First-principles data

Ni2SiGe (space group Pmc21), -2.25% uniaxial strain along [010] by MACE-MPA-0 (machine-learned potential) -> average volume per atom 12.8 Å^3/atom